Simulation summary

gaseous WSF (name: fluorosulfidotungsten) was studied in ωB97X-D3(BJ), where its zero-point vibrational energy equals 0.082 eV.
Within ωB97X-D3(BJ), gaseous In(CH2tBu)Cl2⁻ (doublet, anion of: dichloro(neopentyl)indium) is found to have a zero-point vibrational energy of 4.111 eV.
gaseous Cu(thd)⁺ (doublet, cation of: (2,2,6,6-tetramethyl-3,5-heptanedionato)copper) was studied in ωB97X-D3(BJ), where its zero-point vibrational energy equals 7.745 eV.
Within ωB97X-D3(BJ), gaseous Si(O)H (name: hydridooxosilicon) is found to have a zero-point vibrational energy of 0.238 eV.
gaseous BCl3(SMe2)⁻ (doublet, in loosely held pieces, anion of: trichloro(dimethyl sulfide)boron) was studied in ωB97X-D3(BJ), where its zero-point vibrational energy equals 2.120 eV.
Within ωB97X-D3(BJ), gaseous Rh(NH2)2⁺ (singlet, cation of: diamidorhodium) (remark: a ground state's spin is unsure) is found to have a zero-point vibrational energy of 1.410 eV, a harmonic wavenumber of the lowest-frequency vibration of 160 cm⁻¹ and an ω_max (harmonic) of 3600 cm⁻¹.
gaseous Ga(allyl)Me⁺ (singlet, cation of: (allyl)(methyl)gallium) was studied in ωB97X-D3(BJ), where its zero-point vibrational energy equals 2.890 eV.
Within ωB97X-D3(BJ), gaseous GeH(OMe)3 (name: trimethoxygermane) is found to have a zero-point vibrational energy of 3.685 eV.
gaseous Bi(vinyl)3⁻ (doublet, anion of: trivinylbismuth) was studied in ωB97X-D3(BJ) (remark: the ion is at best metastable), where its zero-point vibrational energy equals 3.301 eV.
Within ωB97X-D3(BJ), gaseous ZrH⁻ (triplet, anion of: zirconium monohydride) is found to have a zero-point vibrational energy of 0.080 eV and a harmonic frequency of 1295 cm⁻¹.
gaseous BH3(NHMe2)⁺ (doublet, cation of: (dimethylamine)trihydridoboron) was studied in ωB97X-D3(BJ), where its zero-point vibrational energy equals 3.401 eV.
gaseous Fe(iPr-amd)⁺ (quintet, cation of: (N,N'-diisopropylacetamidinato)iron) was studied in ωB97X-D3(BJ), where its zero-point vibrational energy equals 6.699 eV.
gaseous AlEt (name: ethylaluminium) was studied in ωB97X-D3(BJ), where its zero-point vibrational energy equals 1.722 eV, its harmonic wavenumber of the lowest-frequency vibration equals 133 cm⁻¹ and its ω_max (harmonic) equals 3102 cm⁻¹.
Within ωB97X-D3(BJ), gaseous TiF4(C2H4)⁺ (doublet, in loosely held pieces, cation of: (ethylene)tetrafluorotitanium) is found to have a zero-point vibrational energy of 1.651 eV.
Within ωB97X-D3(BJ), gaseous BCl(NEt2) (name: chloro(diethylamido)boron) is found to have a zero-point vibrational energy of 3.954 eV.
Within ωB97X-D3(BJ), gaseous IrCl(PF3)⁺ (doublet, cation of: chloro(trifluorophosphine)iridium) is found to have a zero-point vibrational energy of 0.350 eV, a harmonic wavenumber of the lowest-frequency vibration of 28 cm⁻¹ and an ω_max (harmonic) of 1041 cm⁻¹.
gaseous ZrPhCl3 (name: trichloro(phenyl)zirconium) was studied in ωB97X-D3(BJ), where its zero-point vibrational energy equals 2.573 eV.
Within ωB97X-D3(BJ), gaseous BMe2(OH) (name: hydroxydimethylborane) is found to have a zero-point vibrational energy of 2.525 eV.
gaseous ZrCpBr3⁻ (doublet, anion of: tribromo(cyclopentadienyl)zirconium) was studied in ωB97X-D3(BJ), where its zero-point vibrational energy equals 2.351 eV.
gaseous CFClI2⁺ (doublet, rearranged, cation of: chlorofluorodiiodomethane) was studied in ωB97X-D3(BJ), where its zero-point vibrational energy equals 0.264 eV, its harmonic wavenumber of the lowest-frequency vibration equals 144 cm⁻¹ and its ω_max (harmonic) equals 1187 cm⁻¹.
Within ωB97X-D3(BJ), gaseous SiH3(OMe)⁺ (doublet, cation of: methoxysilane) is found to have a zero-point vibrational energy of 1.739 eV.
Within ωB97X-D3(BJ), gaseous Te(SMe)2⁻ (doublet, anion of: bis(methanethiolato)tellurium) is found to have a zero-point vibrational energy of 2.094 eV.
gaseous RuH2Cl2⁻ (doublet, anion of: dichlorodihydridoruthenium) was studied in ωB97X-D3(BJ), where its zero-point vibrational energy equals 0.440 eV, its harmonic wavenumber of the lowest-frequency vibration equals 104 cm⁻¹ and its ω_max (harmonic) equals 2283 cm⁻¹.
Within ωB97X-D3(BJ), gaseous ZnMe2(NCMe)⁺ (doublet, cation of: (acetonitrile)dimethylzinc) is found to have a zero-point vibrational energy of 3.169 eV.